DFT results

Calculations on orthorhombic ordered Mg0.5Zn0.5O [Cmmm] with LDA yield a ΔHf of -2.34 eV/atom. Calculations on monoclinic In5Al2GaP3Sb5 [Pm] with PBEsol yield a ΔHf of -0.11 eV/atom. With PET-OMat-S+D3(BJ) (machine-learned potential), we obtain for a sheet of WSeTe [P-3m1] (1 layer) a ΔHf of -0.17 eV/atom. With SevenNet-l3i5 (machine-learned potential), we obtain for a sheet of Sn2Pt2Se7S a ΔHf of -0.35 eV/atom. With PBEsol, we obtain for rhombohedral ZnHfO3 [R3c] a ΔHf of -2.73 eV/atom. With MACE-MPA-0 (machine-learned potential), we obtain for CuSnO2 [P4mm] (remark: doubtful: it includes the strain energy of another functional's geometry) a ΔHf of -0.95 eV/atom. Calculations on FeSi-type osmium monosilicide with PBE yield a ΔHf of -0.36 eV/atom. Measurements on OsSi (P213) find a formation enthalpy of -65.2 kJ/mol, or -0.338 eV/atom (298 K). With PBE, we obtain for monoclinic Sc2Nb2AlGa3Sb4 [Cm] (remark: doubtful: it includes the strain energy of another functional's geometry) a ΔHf of -0.25 eV/atom.